the (50-51) twin boundary in WC-type TaN / r²SCAN (remark: a lower structure may exist) / r_void,max (void center to nearest nucleus): 2.11 Å